First-principles data

| formula | case | theory | remark | result |
|---|---|---|---|---|
| initial complex formed between Nb(CH3)3Cl2 and N2H4 in the gas phase before protolytic cleavage to Nb(NH2NH)(CH3)3Cl and HCl | in the singlet electronic state | ωB97X-D3(BJ) | - | relative entropy at 298 K and 1 bar (vs. separated reactants) -194.0 J/(mol K); q_Hirshfeld (first reactant fragment) -0.38 e |
| the reactant complex of the gas-phase protolysis WO(NH2)3F + NH3 → WO(NH2)4 + HF | singlet | ωB97X-D3(BJ) | - | relative entropy at 298 K and 1 bar (vs. separated reactants) -134.2 J/(mol K); q_Hirshfeld (first reactant fragment) -0.23 e |
| reactant complex of the gas-phase oxidative addition Rh(C2H4)(acac) + CH3OH → RhH(C2H4)(CH3O)(acac) | singlet; acac: acetylacetonate | ωB97X-D3(BJ) | - | relative entropy at 298 K and 1 bar (vs. separated reactants) -163.2 J/(mol K); q_Hirshfeld (first reactant fragment) -0.19 e |
| the product complex of the gas-phase ligand exchange InCl3 + GeH4 → InHCl2 + GeH3Cl | singlet | ωB97X-D3(BJ) | - | relative entropy at 298 K and 1 bar (vs. separated reactants) -121.4 J/(mol K); q_Hirshfeld (first reactant fragment) -0.17 e |
| RC for the gas-phase protolysis VOCl3 + (CH3)2NNH2 → VO(CH3N(CH3)NH)Cl2 + HCl | in the singlet electronic state | ωB97X-D3(BJ) | - | relative entropy at 298 K and 1 bar (vs. separated reactants) -184.8 J/(mol K); q_Hirshfeld (first reactant fragment) -0.26 e |
| reactant complex (RC) for the ligand-exchange reaction Hf(C2H5)F3 + Zn(C2H5)2 → Hf(C2H5)2F2 + Zn(C2H5)F in the gas phase | in the singlet electronic state | ωB97X-D3(BJ) | - | relative entropy at 298 K and 1 bar (vs. separated reactants) -185.8 J/(mol K); q_Hirshfeld (first reactant fragment) -0.15 e |
| the reactant complex of the gas-phase protolysis Hf(OH)2Cl2 + H2O → Hf(OH)3Cl + HCl | singlet | ωB97X-D3(BJ) | - | relative entropy at 298 K and 1 bar (vs. separated reactants) -142.0 J/(mol K); q_Hirshfeld (first reactant fragment) -0.20 e |
| the product complex of the gas-phase protolysis TaHF4 + H2 → TaH2F3 + HF | singlet | ωB97X-D3(BJ) | - | relative entropy at 298 K and 1 bar (vs. separated reactants) -94.6 J/(mol K); q_Hirshfeld (first reactant fragment) -0.12 e |
| the product complex of the gas-phase ligand exchange Ti(CH3)2Cp2 + BH3 → TiH(CH3)Cp2 + BH2CH3 | singlet | ωB97X-D3(BJ) | - | relative entropy at 298 K and 1 bar (vs. separated reactants) -164.7 J/(mol K); titanium–boron interatomic distance for the additional bond joining the reactants 2.40 angstrom; Mayer bond order of the additional Ti–B bond between the two reactants 0.48; titanium–hydrogen interatomic distance for the additional bond joining the reactants 1.87 angstrom; Mayer bond order of the additional Ti–H bond between the two reactants 0.35; q_Hirshfeld (first reactant fragment) 0.21 e |
| pre-reaction complex of the gas-phase ligand exchange RhCl3 + SiH3N(CH3)2 → Rh(N(CH3)2)Cl2 + SiH3Cl | in the singlet electronic state | ωB97X-D3(BJ) | a ground state's spin is unsure | relative entropy at 298 K and 1 bar (vs. separated reactants) -208.9 J/(mol K) |
| the reactant complex of the gas-phase protolysis WCl3F2 + HF → WCl2F3 + HCl | doublet | ωB97X-D3(BJ) | - | relative entropy at 298 K and 1 bar (vs. separated reactants) -130.7 J/(mol K); q_Hirshfeld (first reactant fragment) -0.15 e; spin density summed over the first reactant's atoms 0.99 |
| the reactant complex of the gas-phase oxidative addition RuCl2(CO)2 + CH3CH2I → Ru(C2H5)Cl2I(CO)2 | singlet | ωB97X-D3(BJ) | - | relative entropy at 298 K and 1 bar (vs. separated reactants) -168.6 J/(mol K); q_Hirshfeld (first reactant fragment) -0.26 e |
| reactant complex (RC) for the ligand-exchange reaction HfF4 + SiH(CH3)3 → HfHF3 + SiF(CH3)3 in the gas phase | in the singlet electronic state | ωB97X-D3(BJ) | - | relative entropy at 298 K and 1 bar (vs. separated reactants) -133.1 J/(mol K); q_Hirshfeld (first reactant fragment) -0.17 e |
| product complex of the gas-phase protolysis IrF6 + CH3C(O)OH → Ir(CH3C(O)O)F5 + HF | S = 3/2 | ωB97X-D3(BJ) | - | relative entropy at 298 K and 1 bar (vs. separated reactants) -123.6 J/(mol K); q_Hirshfeld (first reactant fragment) -0.48 e; spin density summed over the first reactant's atoms 2.01 |
| reactant complex of the gas-phase reaction Ru(C2H5)Cp(CO)2 + Si(OH)2(OSiH3)2 → Ru(OSi(OH)(OSiH3)2)Cp(CO)2 + C2H6 | singlet; second reactant: a molecular model of a geminal silanol; surface modeled: silica | ωB97X-D3(BJ) | - | relative entropy at 298 K and 1 bar (vs. separated reactants) -196.0 J/(mol K); q_Hirshfeld (first reactant fragment) 0.09 e |
| reactant complex (RC) for the ligand-exchange reaction SiH2I2 + Al(C2H5)3 → SiH2ICH2CH3 + Al(C2H5)2I in the gas phase | in the singlet electronic state | ωB97X-D3(BJ) | - | relative entropy at 298 K and 1 bar (vs. separated reactants) -180.5 J/(mol K); q_Hirshfeld (first reactant fragment) 0.27 e |
| reactant complex (RC) for the ligand-exchange reaction Hf(C2H5)2F2 + Zn(C2H5)2 → Hf(C2H5)3F + Zn(C2H5)F in the gas phase | in the singlet electronic state | ωB97X-D3(BJ) | - | relative entropy at 298 K and 1 bar (vs. separated reactants) -208.3 J/(mol K); q_Hirshfeld (first reactant fragment) -0.17 e |
| the product complex of the gas-phase ligand exchange PtF6 + SiH2Cl2 → PtHF5 + SiHCl2F | triplet | ωB97X-D3(BJ) | - | relative entropy at 298 K and 1 bar (vs. separated reactants) -89.7 J/(mol K); q_Hirshfeld (first reactant fragment) -0.28 e; spin density summed over the first reactant's atoms 2.01 |
| reactant complex (RC) for the ligand-exchange reaction ScH2Br + SiH4 → ScH3 + SiH3Br in the gas phase | in the singlet electronic state | ωB97X-D3(BJ) | - | relative entropy at 298 K and 1 bar (vs. separated reactants) -126.4 J/(mol K); scandium–silicon interatomic distance for the additional bond joining the reactants 2.79 angstrom; Mayer bond order of the additional Sc–Si bond between the two reactants 0.36; scandium–hydrogen interatomic distance for the additional bond joining the reactants 2.27 angstrom; Mayer bond order of the additional Sc–H bond between the two reactants 0.14; hydrogen–silicon interatomic distance for the additional bond joining the reactants 2.38 angstrom |
| reactant complex of the gas-phase abstraction Ru(CH2CHCH2)2(cod) + H → Ru(cyclo[CH2CH2CHCHCH2CHCHCH])(CH2CHCH2)2 + H2 | doublet; cod: 1,5-cyclooctadiene | ωB97X-D3(BJ) | - | relative entropy at 298 K and 1 bar (vs. separated reactants) -68.6 J/(mol K); ruthenium–hydrogen interatomic distance for the additional bond joining the reactants 1.59 angstrom; Mayer bond order of the additional Ru–H bond between the two reactants 0.68; carbon–hydrogen interatomic distance for the additional bond joining the reactants 2.03 angstrom; q_Hirshfeld (first reactant fragment) 0.03 e; spin density summed over the first reactant's atoms 1.00 |
| initial complex formed between Al(NH2)Cl2 and NH3 in the gas phase before protolytic cleavage to Al(NH2)2Cl and HCl | in the singlet electronic state | ωB97X-D3(BJ) | - | relative entropy at 298 K and 1 bar (vs. separated reactants) -133.7 J/(mol K); q_Hirshfeld (first reactant fragment) -0.33 e |